First-principles data

With DFT-r2SCAN, we obtain for PdAu3Sn6 (P3m1) (-0.8% biaxial strain in the (0001) plane) an out-of-plane strain ε⊥ for the (0001) orientation of 0.862 %.

Calculations on NbMo3SSe7 (No. 156) (under biaxial strain of +0.8% in the (0001) plane) with r2SCAN+rVV10 yield an out-of-plane strain ε⊥ for the (0001) orientation of -0.329 %.